Computed values

With HSE06, we obtain for Mg2CrTaN4 in P2/m an a of 5.198 angstrom, a b-axis length of 3.047 angstrom, a c-axis lattice parameter of 5.309 angstrom, a calculated density of 7.042 g/cm³, a mean distance to the closest neighbouring atom of 2.111 angstrom and a ∠(a, c) of the conventional cell of 108.8 deg.